{"formula": "CuAlSeTe", "sg": "I212121", "xc": "r2SCAN meta-GGA", "remark": "doubtful", "average high-frequency dielectric constant": 7.846, "direction-averaged n(0)": 2.801}